First-principles data

Calculations on an O atom (bonded to Ru, and to Hf of the surface; one of 2 alike) of intact adsorbed RuO4 on hydroxylated (-111) surface of monoclinic HfO$_2$ with 2.3 terminal and 2.3 bridging OH groups per nm² (coverage 0.76 per nm²) with r2SCAN+rVV10 yield an O-Ru bond distance of 1.81 Å, an adsorbate–surface O–Hf bond length of 2.14 Å and a perpendicular height above the outermost heavy atom of the adsorbate-free substrate of 0.4 Å.

With DD-r2SCAN, we obtain for an oxygen interstitial ($\mathrm{O_{i}}$) in diamond-cubic germanium (No. 227) (in its lowest form at each charge) a relaxation volume in charge state 0 of 13.7 Å^3, a lower bound over defect orientations of the formation energy change per unit tensile biaxial strain in the (001) plane, defect charge 0 of -84 meV/%, a maximum dE_f/dε over defect orientations for biaxial tensile strain in the (001) plane, charge state 0 of -79 meV/%, a rate of change of the formation energy with uniaxial-stress tensile strain along [110], q = 0, lowest value over orientations of -80 meV/% and a strain derivative of the defect formation energy for uniaxial stress along [110] (tensile strain positive), charge state 0, maximum over defect orientations of 0 meV/%.

With r2SCAN+rVV10, we obtain for the reaction O-H* + Hf(OiPr)4 → O-Hf(OiPr)3* + iPrOH (Hf(OiPr)4 = tetraisopropoxohafnium) on amorphous MoO3 with 4.1 OH per nm² (a model of molybdenum's native oxide) (1.46 nm² cell) (remark: one patch of a glass that a learned potential made) a r(Hf–O) for the bond formed, product structure of 2.04 Å.

With rev-vdW-DF2//r2SCAN+rVV10, we obtain for the ligand transfer F* + Hhfac → hfac* + HF, which hands hfac to a top Si atom (originally bonded to 3 O and 1 F) on α-cristobalite SiO$_2$(101) with 4.9 × 10¹⁴ F atoms per cm² (1.63 nm² cell) (remark: not checked against measurements) a pre-reaction adsorption energy, negative for a bound state of -0.39 eV, an energy of reaction between the separated reactants and the separated products of 0.90 eV, a ΔE$_{rxn}$ (separated reactants → adsorbed products, before desorption) of 0.87 eV, an energy change on desorption of the gaseous product of 0.04 eV and a net reaction energy including product desorption, relative to the separated reactants, for the lowest-energy surface form found of 0.71 eV.

Calculations on the reaction AsH3 → AsH2* + H* (with the H going to the surface's N, opening one of the surface's Si-N bonds) on amorphous Si$_3$N$_4$ with 4.3 NH$_2$ and 4.3 NH per 100 Å² of surface (1.16 nm² cell) with r2SCAN+rVV10 (remark: its edge-sharing tetrahedra may be unusually reactive; one patch of a glass that a learned potential made; the slab has a lower form) yield a r(H–N) for the bond formed, product structure of 1.01 Å and a r(As–Si) for the bond formed, product structure of 2.37 Å.

With RPBE, we obtain for LiRuGa$_2$ (No. 225) (remark: not checked against measurements) a spin-summed Fermi surface area of 34.2 Å⁻², an average Fermi velocity of 7.40 ×10⁵ m/s and an electronic density of states at the Fermi energy, N(E$_F$) of 0.437 states/(eV atom).

With CCSD(T)//ωB97X-D3(BJ), we obtain for dissociative ionization of gaseous C$_2$HF$_5$ into CF$_3$CHF + F⁺ + 2 e⁻ by electron impact (parent molecule: pentafluoroethane) a minimum energy thermochemically required for the reaction at 0 K of 22.37 eV.

With PBEsol, we obtain for Li$_2$Rh$_3$B$_2$ (No. 55) (r2SCAN structure, axes c < a < b) a ballistic conductance per unit area across the (111) plane of 0.366 ×10¹⁵ S/m².